Relaxed structures from a DFT study of these cases:
- an O vacancy with added H near the interface of amorphous HfO2 on amorphous Al2O3
- an O vacancy near the interface of amorphous HfO2 on amorphous Al2O3

They can include metastable forms and reference structures, such as a clean host or a free molecule. Learned potentials proposed many of the starting structures, and made any amorphous part.

A periodic cell (Al52HHf40O157, charge +1), relaxed in r2SCAN:
250
Lattice="11 0 0 0 11 0 0 0 23.3476" pbc="T T T"
Al 3.318 7.153 0.007
O 0.772 4.51 0.163
Hf 0.067 6.547 0.243
Hf 1.203 9.48 0.349
Hf 4.716 2.319 0.451
O 9.688 3.077 0.522
O 3.772 5.452 0.531
O 2.436 0.151 0.56
O 7.125 7.252 0.657
Hf 8.187 1.839 0.811
Hf 4.529 9.986 0.956
Hf 8.086 8.936 1.091
O 1.767 7.58 1.165
O 10.083 8.234 1.169
O 4.43 7.831 1.319
O 8.606 10.977 1.496
O 7.497 4.976 1.586
O 0.998 1.924 1.689
Hf 5.372 5.842 1.844
O 6.326 9.822 1.803
O 4.413 1.197 2.036
O 5.089 3.785 1.962
O 10.211 5.657 2.038
Hf 0.081 3.758 2.15
O 0.95 9.786 2.393
O 7.079 1.772 2.64
O 3.501 9.95 2.673
Hf 2.359 0.715 2.767
O 1.665 4.387 3.032
Hf 2.906 8.021 3.053
Hf 10.693 8.26 3.168
O 8.443 9.011 3.182
Hf 8.438 5.258 3.316
O 3.929 6.312 3.343
Hf 7.385 10.887 3.353
O 9.545 3.481 3.541
O 6.611 6.465 3.512
Hf 5.258 2.647 3.658
O 1.228 7.107 3.695
O 3.44 1.853 4.146
O 9.419 6.94 4.228
O 7.08 3.991 4.348
O 1.222 0.862 4.437
O 8.943 0.56 4.505
O 4.464 4.243 4.599
Hf 2.542 5.214 4.581
Hf 7.451 7.939 4.746
O 6.384 9.772 4.775
Hf 8.363 2.516 5.045
O 3.164 8.533 4.967
O 10.77 9.133 4.982
O 6.414 1.594 5.163
Hf 10.737 0.095 5.468
O 1.841 3.564 5.581
Hf 5.668 5.578 5.591
O 7.704 6.069 5.811
O 5.713 7.601 5.84
Hf 4.592 9.294 6.017
O 4.121 0.265 6.059
Hf 2.583 1.668 6.085
O 1.256 6.086 6.069
O 10.251 2.096 6.206
O 9.982 5.1 6.189
Hf 10.418 7.184 6.159
O 8.584 8.57 6.27
O 3.76 5.868 6.468
O 1.383 0.045 6.833
O 4.259 2.806 6.942
O 8.063 3.181 6.918
Hf 0.586 4.165 7.033
Hf 5.609 1.247 7.138
O 0.811 8.21 7.381
O 9.866 10.637 7.412
O 7.694 0.833 7.493
O 6.195 5.016 7.494
Hf 8.307 5.098 7.512
Hf 2.511 6.973 7.635
Hf 7.876 9.852 7.572
O 5.829 10.139 7.691
O 3.631 8.73 7.841
O 1.538 2.473 7.856
O 9.472 6.85 7.974
Hf 9.377 1.812 8.086
Hf 0.623 9.989 8.35
O 1.422 5.402 8.441
O 9.987 3.861 8.481
Hf 4.775 4.038 8.537
O 3.776 0.818 8.634
O 5.911 2.354 8.856
O 4.036 5.949 9.272
O 10.953 0.845 9.387
O 8.355 9.297 9.371
Hf 4.249 9.997 9.401
Hf 2.174 1.7 9.618
O 3.133 3.562 9.693
O 8.074 5.412 9.691
O 2.083 10.378 9.769
Hf 9.457 7.448 9.889
O 8.809 2.187 10.023
O 2.217 7.37 10.022
O 5.738 8.483 10
O 10.962 8.742 9.951
Hf 2.149 5.267 10.303
O 5.826 0.017 10.403
O 0.763 3.813 10.576
Hf 9.605 4.014 10.561
O 5.655 4.07 10.566
Hf 4.422 7.216 10.84
Hf 5.612 1.99 10.87
O 10.418 6.047 11.009
Al 6.921 5.129 11.069
Hf 7.182 9.642 11.058
O 3.727 1.578 11.242
Hf 10.163 0.861 11.32
O 3.627 9.051 11.257
Hf 1.514 8.995 11.366
O 8.295 7.86 11.451
O 1.275 1.474 11.609
O 8.235 0.259 11.787
O 6.116 6.464 11.95
O 10.163 2.742 12.126
O 8.163 4.429 12.079
O 3.179 5.999 12.057
O 10.956 10.148 12.111
Al 0.876 3.216 12.257
Al 2.748 1.234 12.723
O 6.457 2.054 12.712
Al 10.613 6.278 12.782
O 0.959 7.511 12.828
Al 7.442 7.324 12.963
O 6.779 9.078 12.969
O 0.669 4.862 13.099
O 2.121 10.419 13.194
Al 8.101 1.295 13.359
O 2.259 2.948 13.356
H 4.946 5.635 13.436
Al 2.434 6.707 13.528
O 4.228 0.618 13.627
O 8.971 6.406 13.573
O 9.833 0.748 13.673
Al 0.336 10.677 13.884
Al 8.056 4.456 13.984
O 3.494 8.105 13.975
Al 5.621 1.484 14.191
Al 3.576 9.988 14.245
O 8.616 2.783 14.298
O 4.671 5.689 14.371
O 7.007 0.404 14.529
Al 1.594 4.084 14.699
O 6.732 7.322 14.718
Al 6.831 9.632 14.666
O 0.901 1.195 14.859
Al 10.231 2.126 14.912
O 2.129 5.816 15.047
Al 4.89 7.5 14.974
Al 5.777 4.431 15.134
O 5.141 9.434 15.24
O 10.854 9.627 15.213
O 10.896 3.789 15.328
O 5.287 2.665 15.472
O 8.252 9.136 15.598
O 8.492 5.207 15.841
Al 8.271 7.229 15.833
O 3.104 10.805 15.772
Al 2.208 1.335 16.041
O 2.451 3.17 15.994
O 10.06 7.056 16.164
O 9.693 1.189 16.32
Al 10.303 5.165 16.42
Al 9.33 10.381 16.363
Al 0.101 8.44 16.504
O 4.304 7.17 16.602
Al 2.402 6.25 16.813
O 5.91 4.843 16.922
Al 4.317 10.287 17.029
O 1.678 7.904 17.144
Al 5.583 2.312 17.242
O 0.819 5.47 17.303
O 7.314 2.83 17.414
Al 7.693 4.678 17.375
O 7.393 7.125 17.441
O 5.402 0.617 17.512
Al 8.586 1.635 17.588
O 10.377 9.668 17.635
O 8.04 10.967 17.604
O 2.554 1.518 17.746
Al 5.635 7.529 17.742
Al 2.601 3.36 17.784
O 3.243 5.133 17.944
O 5.49 9.239 17.922
O 9.672 4.389 17.966
O 2.95 10.057 18.21
O 4.461 3.109 18.443
Al 4.958 4.928 18.477
Al 6.751 10.318 18.604
Al 2.124 8.636 18.698
O 1.221 3.501 18.938
Al 0.24 4.999 18.986
O 7.679 5.136 19.108
O 9.199 2.041 19.162
O 5.361 6.559 19.153
Al 10.707 10.358 19.241
Al 2.699 0.494 19.269
Al 7.996 7.024 19.262
O 0.869 0.627 19.546
O 9.702 6.998 19.522
O 7.541 8.904 19.457
Al 8.875 3.843 19.612
O 0.715 8.991 19.701
O 1.123 6.258 19.932
O 3.094 7.901 19.934
O 6.71 0.437 20.099
Al 1.011 2.291 20.212
O 2.767 1.973 20.314
O 5.379 4.432 20.282
Al 3.995 3.197 20.405
O 9.465 10.753 20.403
Al 8.286 1.263 20.535
Al 0.013 7.561 20.464
O 3.815 10.634 20.531
O 10.334 4.229 20.554
Al 2.702 6.296 20.762
O 7.877 3.039 20.872
Al 5.752 6.104 20.979
O 7.272 7.025 21.008
O 2.996 4.523 21.122
Al 4.002 8.881 21.145
Al 7.248 8.771 21.185
Al 5.303 0.32 21.276
O 5.094 2.252 21.44
Al 6.418 3.497 21.646
O 5.666 9.394 21.61
O 4.343 6.967 21.716
O 0.497 2.399 21.927
Al 9.563 10.618 22.148
O 0.092 8.091 22.184
O 8.497 1.005 22.321
Al 10.402 3.865 22.357
O 6.419 5.111 22.407
O 1.95 6.34 22.411
O 8.397 9.307 22.444
O 9.462 5.54 22.73
O 3.114 8.964 22.773
Al 2.522 4.563 22.9
O 0.093 10.948 22.917
O 5.181 0.424 23.06
O 2.841 2.801 23.243
Al 1.369 1.543 23.296
O 6.651 2.744 23.312
Al 7.793 5.742 23.327

A periodic cell (Al52HHf40O157, charge +1), relaxed in r2SCAN:
250
Lattice="11 0 0 0 11 0 0 0 23.3476" pbc="T T T"
Al 3.327 7.16 0.028
O 0.778 4.511 0.163
Hf 0.07 6.549 0.245
Hf 1.213 9.488 0.365
Hf 4.724 2.29 0.451
O 9.694 3.071 0.526
O 3.773 5.455 0.546
O 2.442 0.154 0.567
O 7.147 7.275 0.604
Hf 8.195 1.831 0.822
Hf 4.54 9.99 0.993
Hf 8.105 8.941 1.118
O 1.775 7.591 1.169
O 10.099 8.233 1.174
O 4.444 7.829 1.339
O 8.621 10.974 1.495
O 7.49 4.991 1.579
O 1.005 1.927 1.694
O 6.34 9.82 1.823
Hf 5.368 5.817 1.857
O 4.431 1.157 2.028
O 5.086 3.759 1.955
O 10.21 5.652 2.032
Hf 0.09 3.762 2.156
O 0.939 9.806 2.394
O 7.086 1.766 2.633
O 3.489 9.941 2.692
Hf 2.355 0.709 2.777
O 1.671 4.389 3.035
Hf 2.919 8.003 3.07
Hf 10.702 8.264 3.18
O 8.457 9.015 3.196
Hf 8.443 5.258 3.317
O 3.939 6.293 3.351
Hf 7.389 10.889 3.384
O 9.553 3.481 3.541
O 6.62 6.466 3.505
Hf 5.271 2.632 3.663
O 1.232 7.109 3.69
O 3.454 1.838 4.139
O 9.428 6.935 4.224
O 7.087 3.979 4.34
O 1.235 0.849 4.45
O 8.964 0.555 4.502
O 4.481 4.228 4.596
Hf 2.557 5.195 4.599
Hf 7.461 7.93 4.754
O 6.391 9.758 4.782
Hf 8.381 2.51 5.045
O 3.177 8.506 4.979
O 10.783 9.123 4.994
O 6.436 1.562 5.14
Hf 10.751 0.082 5.489
O 1.857 3.541 5.578
Hf 5.681 5.564 5.595
O 7.717 6.053 5.8
O 5.726 7.585 5.847
Hf 4.601 9.275 6.033
O 4.132 0.244 6.053
Hf 2.596 1.646 6.093
O 1.267 6.071 6.062
O 10.267 2.091 6.203
O 9.993 5.092 6.189
Hf 10.431 7.171 6.169
O 8.593 8.559 6.275
O 3.773 5.843 6.468
O 1.396 0.021 6.844
O 4.275 2.781 6.925
O 8.071 3.17 6.912
Hf 0.593 4.139 7.026
Hf 5.621 1.222 7.139
O 0.824 8.19 7.385
O 9.88 10.62 7.42
O 7.707 0.815 7.47
O 6.213 5 7.489
Hf 8.323 5.09 7.513
Hf 2.52 6.955 7.649
Hf 7.89 9.835 7.586
O 5.843 10.124 7.692
O 3.644 8.713 7.845
O 1.551 2.447 7.853
O 9.482 6.847 7.979
Hf 9.384 1.795 8.083
O 1.445 5.358 8.419
Hf 0.643 9.962 8.373
O 9.995 3.846 8.473
Hf 4.781 4.022 8.522
O 3.791 0.798 8.637
O 5.919 2.334 8.845
O 4.056 5.93 9.249
O 10.962 0.823 9.383
O 8.367 9.304 9.393
Hf 4.25 9.968 9.42
Hf 2.185 1.666 9.614
O 3.153 3.526 9.687
O 8.092 5.413 9.683
O 2.1 10.357 9.778
Hf 9.458 7.434 9.911
O 8.802 2.17 9.996
O 2.213 7.335 9.973
O 5.751 8.485 9.989
O 10.973 8.716 9.965
Hf 2.168 5.245 10.291
O 5.816 0.009 10.423
O 5.669 4.066 10.535
O 0.769 3.8 10.576
Hf 9.61 3.999 10.552
Hf 4.475 7.166 10.835
Hf 5.597 1.989 10.861
O 10.434 6.035 11.013
Al 6.933 5.117 11.058
Hf 7.179 9.635 11.076
Hf 10.155 0.81 11.3
O 3.723 1.552 11.266
O 3.633 8.986 11.257
Hf 1.524 8.9 11.408
O 8.339 7.897 11.493
O 1.266 1.445 11.605
O 8.219 0.27 11.788
O 6.179 6.493 11.886
O 8.173 4.399 12.048
O 3.21 5.931 11.993
O 10.139 2.684 12.088
O 10.944 10.104 12.123
Al 0.849 3.162 12.23
Al 2.73 1.216 12.728
O 6.428 2.077 12.704
Al 10.678 6.271 12.786
O 1.087 7.419 12.819
Al 7.448 7.318 12.979
O 6.772 9.085 12.998
O 0.562 4.758 13.117
O 2.111 10.426 13.18
Al 8.089 1.348 13.332
O 2.222 2.934 13.362
O 8.997 6.363 13.553
Al 2.81 6.565 13.62
O 4.175 0.659 13.725
O 9.813 0.751 13.681
Al 8.073 4.524 13.947
Al 0.312 10.663 13.864
O 3.54 8.168 13.986
Al 5.589 1.549 14.206
Al 3.551 9.976 14.243
O 8.623 2.835 14.282
O 4.477 5.867 14.42
O 6.999 0.481 14.528
Al 1.483 4.114 14.617
O 6.75 7.299 14.748
Al 6.829 9.713 14.669
O 0.874 1.191 14.872
Al 10.2 2.124 14.918
Al 5.7 4.701 14.933
Al 4.909 7.529 15.022
O 2.024 5.793 15.06
O 10.833 9.643 15.219
O 5.144 2.907 15.304
O 5.167 9.486 15.288
O 10.923 3.74 15.43
H 3.503 3.171 15.563
O 8.236 9.166 15.593
O 2.968 10.626 15.789
O 2.568 3.167 15.913
O 8.492 5.233 15.852
Al 8.25 7.261 15.868
Al 2.133 1.137 16.071
O 10.037 7.085 16.192
O 9.652 1.189 16.317
Al 9.33 10.389 16.345
Al 10.275 5.173 16.448
Al 0.095 8.457 16.505
O 4.326 7.344 16.693
Al 2.325 6.262 16.81
O 5.888 4.856 16.877
O 5.199 0.81 17.039
Al 4.371 10.285 16.958
Al 5.535 2.473 17.078
O 1.667 7.927 17.15
O 7.283 2.83 17.32
Al 7.657 4.649 17.326
O 0.776 5.5 17.337
O 7.394 7.194 17.487
Al 8.524 1.625 17.566
O 10.373 9.7 17.637
O 8.014 10.951 17.608
O 2.417 1.55 17.72
Al 2.585 3.369 17.848
Al 5.652 7.644 17.814
O 3.225 5.15 17.884
O 9.658 4.364 17.968
O 5.578 9.383 18.021
O 3.01 10.09 18.221
O 4.426 3.14 18.39
Al 4.946 4.983 18.43
Al 2.159 8.665 18.686
Al 6.96 10.195 18.753
O 1.194 3.55 18.953
Al 0.18 5.058 19.023
O 9.147 2.035 19.133
O 7.66 5.112 19.064
O 5.356 6.591 19.171
Al 10.72 10.374 19.247
Al 2.7 0.507 19.274
Al 8.049 6.947 19.272
O 9.777 6.845 19.505
O 0.878 0.636 19.583
Al 8.866 3.829 19.59
O 7.713 8.823 19.554
O 0.714 8.986 19.673
O 3.099 7.925 19.945
O 1.164 6.253 19.954
O 6.731 0.426 20.084
O 2.78 2.019 20.25
Al 1.011 2.323 20.216
O 5.392 4.43 20.246
Al 4.021 3.218 20.4
O 9.473 10.773 20.401
Al 8.293 1.278 20.544
Al 0.045 7.549 20.456
O 10.316 4.2 20.561
O 3.799 10.659 20.566
Al 2.727 6.312 20.786
O 7.879 3.044 20.874
Al 5.744 6.083 20.98
O 7.306 6.944 21.021
O 3.026 4.533 21.135
Al 4.007 8.895 21.155
Al 5.319 0.307 21.267
Al 7.285 8.679 21.263
O 5.105 2.241 21.423
O 5.7 9.372 21.532
Al 6.422 3.484 21.655
O 4.352 6.967 21.724
O 0.517 2.405 21.933
O 0.087 8.082 22.169
Al 9.57 10.623 22.151
O 8.499 1.004 22.321
Al 10.402 3.864 22.367
O 6.391 5.091 22.42
O 1.963 6.346 22.427
O 8.425 9.302 22.463
O 9.463 5.534 22.73
O 3.14 8.969 22.789
Al 2.532 4.564 22.911
O 0.103 10.948 22.913
O 5.2 0.392 23.048
O 2.856 2.797 23.241
Al 1.376 1.545 23.306
O 6.654 2.723 23.311
Al 7.787 5.743 23.312

A periodic cell (Al52HHf40O157, charge +1), relaxed in r2SCAN:
250
Lattice="11 0 0 0 11 0 0 0 23.3476" pbc="T T T"
Al 3.316 7.153 0.021
O 0.77 4.509 0.159
Hf 0.066 6.546 0.235
Hf 4.713 2.294 0.45
Hf 1.206 9.482 0.361
O 9.688 3.074 0.524
O 3.762 5.45 0.544
O 2.435 0.151 0.568
O 7.142 7.275 0.618
Hf 8.19 1.835 0.826
Hf 4.536 9.982 0.981
Hf 8.104 8.941 1.117
O 1.767 7.581 1.168
O 10.098 8.236 1.171
O 4.436 7.824 1.331
O 8.614 10.976 1.506
O 7.492 4.989 1.578
O 0.995 1.922 1.692
Hf 5.365 5.817 1.847
O 6.334 9.819 1.821
O 4.426 1.166 2.032
O 5.084 3.763 1.958
O 10.213 5.658 2.035
Hf 0.087 3.761 2.148
O 0.946 9.791 2.398
O 7.088 1.769 2.648
O 3.494 9.94 2.686
Hf 2.353 0.705 2.771
O 1.669 4.382 3.034
Hf 2.917 8.004 3.062
Hf 10.705 8.244 3.174
O 8.454 9.008 3.196
Hf 8.44 5.255 3.313
O 3.938 6.294 3.348
Hf 7.387 10.885 3.378
O 9.549 3.477 3.536
O 6.618 6.461 3.506
Hf 5.265 2.634 3.662
O 1.238 7.094 3.696
O 3.446 1.84 4.138
O 9.426 6.929 4.227
O 7.085 3.981 4.345
O 1.228 0.847 4.445
O 8.956 0.549 4.511
O 4.476 4.23 4.596
Hf 2.551 5.198 4.59
Hf 7.459 7.925 4.751
O 6.396 9.758 4.791
Hf 8.377 2.509 5.041
O 3.176 8.507 4.973
O 10.786 9.114 4.988
O 6.428 1.57 5.153
Hf 10.748 0.073 5.483
O 1.848 3.546 5.575
Hf 5.68 5.562 5.596
O 7.714 6.054 5.808
O 5.718 7.583 5.843
Hf 4.597 9.277 6.028
O 4.125 0.247 6.053
Hf 2.588 1.649 6.084
O 1.271 6.072 6.071
O 10.264 2.086 6.205
O 9.992 5.091 6.189
Hf 10.43 7.171 6.169
O 8.599 8.553 6.27
O 3.775 5.826 6.491
O 1.393 0.023 6.84
O 4.264 2.787 6.923
O 8.074 3.17 6.912
Hf 0.592 4.145 7.028
Hf 5.613 1.228 7.137
O 0.819 8.188 7.393
O 9.877 10.622 7.421
O 7.7 0.822 7.493
O 6.214 5.004 7.499
Hf 8.323 5.088 7.516
Hf 7.885 9.838 7.565
Hf 2.52 6.949 7.66
O 5.837 10.126 7.685
O 1.55 2.453 7.849
O 3.633 8.718 7.843
O 9.486 6.838 7.983
Hf 9.383 1.8 8.079
O 1.427 5.365 8.435
Hf 0.646 9.963 8.368
O 9.992 3.847 8.479
Hf 4.76 4.041 8.508
O 3.792 0.808 8.636
O 5.912 2.356 8.836
O 4.033 5.941 9.248
O 10.971 0.829 9.377
O 8.354 9.268 9.36
Hf 4.244 9.974 9.412
Hf 2.181 1.677 9.611
O 3.14 3.543 9.691
O 8.103 5.4 9.699
O 2.1 10.365 9.776
Hf 9.475 7.436 9.907
O 8.834 2.168 10.021
O 2.199 7.343 9.988
O 5.737 8.484 9.975
O 10.967 8.737 9.977
Hf 2.139 5.249 10.31
O 5.828 0.018 10.402
O 5.66 4.076 10.539
O 0.753 3.776 10.587
Hf 9.614 4.002 10.563
Hf 5.582 1.995 10.833
Hf 4.456 7.169 10.836
O 10.454 6.032 11.016
Hf 7.17 9.616 11.035
Al 6.929 5.118 11.062
O 3.71 1.561 11.245
Hf 10.195 0.831 11.292
O 3.631 8.997 11.254
Hf 1.525 8.915 11.418
O 8.345 7.898 11.482
O 1.259 1.451 11.607
O 8.27 0.21 11.754
O 6.181 6.506 11.876
O 3.207 5.942 11.995
O 8.167 4.4 12.073
O 10.946 10.127 12.141
O 10.124 2.707 12.162
Al 0.853 3.176 12.267
Al 2.739 1.21 12.721
O 6.484 2.027 12.656
Al 10.71 6.266 12.791
O 1.083 7.442 12.826
Al 7.436 7.353 12.958
O 6.769 9.104 12.972
O 0.634 4.78 13.117
O 2.11 10.43 13.193
Al 8.076 1.222 13.264
O 2.228 2.896 13.377
O 8.995 6.37 13.537
O 4.221 0.615 13.636
Al 2.802 6.562 13.632
O 9.801 0.788 13.702
Al 8.039 4.693 13.924
Al 0.331 10.662 13.883
O 3.523 8.177 14
Al 5.601 1.516 14.153
Al 3.558 9.993 14.259
O 8.503 2.828 14.381
O 4.481 5.877 14.401
O 7.013 0.447 14.509
Al 1.559 4.066 14.702
O 6.757 7.353 14.733
Al 6.818 9.67 14.67
O 0.883 1.163 14.9
Al 10.298 2.078 14.949
Al 5.644 4.662 14.927
Al 4.896 7.531 15.026
O 2.03 5.798 15.075
H 7.963 2.756 15.191
O 5.285 2.861 15.248
O 10.814 9.637 15.216
O 10.853 3.757 15.346
O 5.159 9.486 15.293
O 8.232 9.173 15.612
O 8.474 5.236 15.825
O 3.032 10.761 15.773
Al 8.242 7.29 15.883
O 2.43 3.159 16.001
Al 2.216 1.315 16.062
O 10.025 7.083 16.185
O 9.617 1.202 16.313
Al 10.269 5.171 16.43
Al 9.328 10.387 16.362
Al 0.092 8.453 16.505
O 4.33 7.317 16.692
Al 2.324 6.248 16.819
O 5.865 4.819 16.877
Al 5.517 2.51 17.039
Al 4.369 10.346 16.973
O 5.276 0.823 17.116
O 1.659 7.916 17.147
O 7.324 2.84 17.207
Al 7.648 4.678 17.326
O 0.764 5.483 17.326
O 7.377 7.17 17.482
Al 8.512 1.618 17.593
O 10.375 9.694 17.639
O 8.03 10.943 17.635
O 2.492 1.526 17.768
Al 2.574 3.369 17.793
Al 5.635 7.651 17.819
O 3.211 5.174 17.935
O 9.638 4.376 17.955
O 5.567 9.387 18.007
O 3.011 10.07 18.21
O 4.435 3.156 18.405
Al 4.931 4.985 18.442
Al 2.157 8.656 18.681
Al 6.93 10.211 18.753
O 1.201 3.526 18.956
Al 0.195 5.024 19.011
O 9.117 2.055 19.145
O 7.641 5.106 19.068
O 5.37 6.594 19.179
Al 2.709 0.497 19.269
Al 8.017 6.953 19.286
Al 10.723 10.366 19.25
O 9.737 6.887 19.513
O 0.879 0.626 19.582
Al 8.855 3.846 19.6
O 7.66 8.822 19.555
O 0.716 8.979 19.674
O 1.139 6.247 19.945
O 3.095 7.909 19.941
O 6.726 0.428 20.101
Al 1.036 2.303 20.219
O 2.787 1.985 20.301
O 5.388 4.436 20.267
Al 4.016 3.207 20.378
O 9.467 10.777 20.397
Al 0.028 7.548 20.451
Al 8.282 1.285 20.561
O 10.306 4.222 20.554
O 3.808 10.636 20.555
Al 2.708 6.298 20.769
O 7.881 3.059 20.901
Al 5.732 6.084 20.996
O 7.296 6.941 21.045
O 3.016 4.524 21.127
Al 4.001 8.882 21.155
Al 5.306 0.31 21.272
Al 7.269 8.681 21.272
O 5.103 2.243 21.424
O 5.688 9.367 21.571
Al 6.409 3.491 21.663
O 4.34 6.967 21.728
O 0.502 2.405 21.927
Al 9.569 10.62 22.145
O 0.083 8.083 22.167
O 8.497 1 22.331
Al 10.393 3.864 22.358
O 6.372 5.094 22.444
O 1.953 6.34 22.417
O 8.422 9.301 22.463
O 9.456 5.535 22.73
O 3.124 8.964 22.787
Al 2.524 4.558 22.9
O 0.099 10.947 22.913
O 5.185 0.399 23.052
O 2.842 2.795 23.245
Al 1.367 1.542 23.3
O 6.647 2.721 23.319
Al 7.781 5.748 23.311
